DFT results

r2SCAN meta-GGA run on KFeAgF6 in C2 (remark: doubtful) finished: effective mass of electrons = 7.84 m_0
rVV10 run on RhBr3 in C2/m, atomically thin sheet, N = 4 layers finished: effective mass of electrons = 1.73 m_0
HISS run on FrAgSnF6 in P312 finished: effective mass of electrons = 0.58 m_0
HSE06 hybrid DFT run on LaTlSeTe in R3m finished: effective mass of electrons = 0.77 m_0
DFT (PBEsol) run on ordered GaP0.25As0.5Sb0.25 in P-4m2 finished: effective mass of electrons = 0.03 m_0
vdW-DF run on AlGeO3 in P-31m finished: effective mass of electrons = 0.42 m_0
HSE06 hybrid DFT run on Ba4N2ClI in C2/m (remark: doubtful) finished: effective mass of electrons = 0.56 m_0
GLLB-SC run on ZnHfN2 in R-3m finished: effective mass of electrons = 0.56 m_0
r2SCAN meta-GGA run on AuAlS2 in C2/c finished: effective mass of electrons = 0.28 m_0
r2SCAN meta-GGA run on NaZnAsO4 in I-4 finished: effective mass of electrons = 0.43 m_0
DFT-LDA run on ordered W0.5Mo0.5S1.5Te0.5 in Pm finished: effective mass of electrons = 0.64 m_0
HISS+SOC run on KPdH in Cmcm finished: effective mass of electrons = 0.51 m_0
r2SCAN meta-GGA run on Cs2PbF6 in P-3m1 finished: effective mass of electrons = 1.05 m_0
DFT (PBEsol) run on SrHOI in P6_3mc finished: effective mass of electrons = 0.32 m_0
DFT-LDA run on MgCuP in F-43m finished: effective mass of electrons = 0.08 m_0
rVV10 run on MoSSe in Pnnm (remark: doubtful) finished: effective mass of electrons = 0.62 m_0